At the rev-vdW-DF2 level, HCOOH* decomposition to HCOO* and H* on the (321) face of molybdenum carrying 1.8 acetylacetonate groups per square nanometer (1.67 nm² cell, acac: acetylacetonate) (remark: this method missed its lab check on clean surfaces' barriers; the layer has a lower arrangement that the search missed; any barrier to entering the layer is left out) shows a TS energy vs. gas-phase reactant of -1.31 eV.
According to optB88-vdW//rev-vdW-DF2, Ru(acac)3* → Ru(CH<sub>3</sub>C(O)CHC(CH<sub>2</sub>)O)(acac)2* + H* on CO-modified Ru(10-15) (CO coverage 5.9 nm⁻²) (1.69 nm² cell, acac: acetylacetonate) (remark: the same calculation in rev-vdW-DF2 missed its lab check on clean surfaces' barriers; any barrier to entering the layer is left out) has a TS energy vs. gas-phase reactant of -4.05 eV.
According to optB88-vdW//rev-vdW-DF2, the reaction Rh(MeCp)(chd)* → Rh(MeCp)* + chd* on Rh(211) precovered with 7.9 O per nm² (1.78 nm² cell, chd: 1,3-cyclohexadiene) (remark: the same calculation in rev-vdW-DF2 missed its lab check on clean surfaces' barriers; the barrier may be too high, as the path starts above the reactants' lowest state; the surface itself rearranges; the layer rearranges into a higher form than its reference, and a lower one may exist) has a TS energy vs. gas-phase reactant of -0.44 eV.
According to RPBE//rev-vdW-DF2, HCOOH* → CHOH* + O* on Ir(111) with 2.5 Me-amd per nm² (1.61 nm² cell, Me-amd: N,N'-dimethylacetamidinate) (remark: any barrier to entering the layer is left out) has a TS energy vs. gas-phase reactant of 1.42 eV.